Calculated properties

formula, space group, system, method, result
4H-silicon carbide, -, "point defect Pt_{Si}, at the h site of Si, total magnetic moment 0 μ_B for q = +2 and 1 μ_B for q = +1", hybrid DFT (HSE06), mass-weighted displacement ΔQ between the charge states (+2/+1) 0.85 amu^½ Å; largest displacement of an atom between the charge states (+2/+1) 0.09 Å
InGaZnO4 (IGZO), P2/m, "point defect Li_{Zn}, ordered-cation model, N↑ − N↓ equivalent to 1 μB at q = 0 and 0 μB at q = -1", HISS, mass-weighted displacement ΔQ between the charge states (0/-1) 4.26 amu^½ Å; largest displacement of an atom between the charge states (0/-1) 0.33 Å